LaScOSe2 (C2/m) by r²SCAN+rVV10 -> volume 20.7 A^3/atom
AlMoO4 (C2/m) by r²SCAN -> theoretical Eg (direct) 1.24 eV
Cs2GeF6 (Fm-3m) by r²SCAN -> D_calc 4.14 g/cc, cohesion energy 4.19 eV atom⁻¹ [experiment: density 4.1 g/cm³ (298 K)]
CsMgAlF6 (F-43m) by r²SCAN -> net spin moment 0.00 μB/atom